Simulation summary

We ran r2SCAN+D3(BJ) on HfK2TeO6 (Fm-3m, No. 225) (+2.4% axial strain in the [001] direction) (remark: without LO-TO splitting) and found that its highest phonon wavenumber at q = 0 (without LO–TO splitting) is 845 cm⁻¹.

When PtAl6Ge2 (P-62m) is calculated with DFT-PBEsol, the electronic DOS in a window of about ±0.2 eV centered on the Fermi energy is 0.281 states/eV per atom, the Voigt–Reuss–Hill shear modulus is 48.86 GPa, the E_VRH is 125.1 GPa, the C11 is 171.0 GPa, the C12 is 72.57 GPa and the C13 is 53.79 GPa.

When FeCaF6 (R-3, No. 148) is calculated with DFT-r2SCAN, the formation energy from the elements is -2.94 eV atom⁻¹.

When TaMnIrNi (Pmmm) (on the lattice of VMnIrNi) is calculated with optB86b-vdW, the magnetic moment per atom is 0.43 Bohr magnetons per atom.

We ran DFT-HSE06 on Lu2O2HF (R3m) and found that its computed energy band gap is 5.63 eV.

We ran DFT-HSE06 on Te2SeSO8 (Cm, No. 8) and found that its atomic volume is 15.8 Å³/atom.

We ran DFT-HSE06 on AlGa3N3As (Pm, No. 6) (lattice parameters set to In3AlN3As values) and found that its computed energy band gap is 0.00 eV.

We ran DFT-r2SCAN on Cs2PoBr5Cl (I4mm, No. 107) and found that its formation energy from the elements is -1.48 eV atom⁻¹.

We ran DFT-HSE06 on InAl5P4Bi2 (P3m1, No. 156) (remark: doubtful: it includes the strain energy of another functional's geometry) and found that its formation energy from the elements is -0.32 eV atom⁻¹.

When Pt2MgYSb2 (P-4m2, No. 115) is calculated with DFT-r2SCAN, the polycrystalline longitudinal sound velocity is 4.269 km/s, the polycrystalline transverse sound velocity is 2.256 km/s and the Debye temperature from elastic constants is 266.2 K.

We ran r2SCAN+rVV10 on NbCoO3 (R-3, No. 148) (remark: not the ground state) and found that its direction-averaged hole mass mh (harmonic mean) is 2.838 m₀ and its maximum local spin moment is 2.112 μ_B.

We ran DFT (LDA) on AlZn2AgO4 (I-42m, No. 121) and found that its effective mass of electrons is 0.22 m₀.

We ran r2SCAN+D3(BJ) on Sr2H4SeS3 (Cm, No. 8) and found that its minimum first-shell coordination distance d_min of S is 1.341 angstrom and its maximum first-shell S–neighbour separation r_max is 1.342 angstrom.

When TaVMg2N4 (P2/m, No. 10) is calculated with PBEsol+DMFT, the largest persistent d-electron local moment in the paramagnet is 1.451 μ_B, the max. instantaneous d moment is 2.056 μ_B and the quasiparticle mass enhancement factor m*/mb is 3.361.

We ran DFT-r2SCAN on MgO (magnesium oxide) (+4.5% shear, axes [001] and [110]) and found that its elastic strain energy is 9.199 meV per atom and its τ is 7.051 GPa.

We ran DFT (LDA) on In2Ag4CaSr5 (C2/m, No. 12) and found that its atomic volume is 27.1 Å³/atom.

When AuLaO2 (R-3m, No. 166) ((0001) in-plane biaxial strain of +1.5%) is calculated with DFT (LDA), the atomic volume is 18.9 Å³/atom.

We ran DFT-r2SCAN on Cu5Ag (P4/mmm, No. 123) (+1.5% axial strain in the [110] direction) and found that its atomic volume is 12.5 Å³/atom.

When TiSO (P21212) is calculated with DFT-HSE06, the computed energy band gap is 1.22 eV.

When Ba2SrNa (Cmmm) is calculated with DFT-r2SCAN, the formation energy from the elements is 0.01 eV atom⁻¹.

When V4Zr3HfN4 (I4mm, No. 107) is calculated with DFT-PBEsol, the computed energy band gap is 0.00 eV.

We ran DFT-HSE06 on Al4AuPt5Ca2 (Cmmm, No. 65) (+1.5% axial strain in the [001] direction) and found that its atomic volume is 18.0 Å³/atom.

We ran HISS on Sn2YN3 (P-3m1, No. 164) and found that its C11 is 247.6 GPa, its C12 is 137.5 GPa, its C13 is 110.4 GPa, its C33 is 291.1 GPa and its C44 is 30.49 GPa.

We ran DFT-r2SCAN on stannite copper manganese tin selenide (under biaxial strain of +2% in the (001) plane, other dimensions fixed) and found that its magnetic moment per atom is 0.62 Bohr magnetons per atom.